First-principles data

r2SCAN + SOC predicts that Li3Mg2PaSe6 (C2/m) has a valence-band spin splitting Δ_v of 0.00 meV, a valence-band spin-splitting coefficient α of 0.00 eV Å, a conduction-band spin splitting of 0.00 meV and a CB spin-splitting coefficient α of 0.00 eV Å.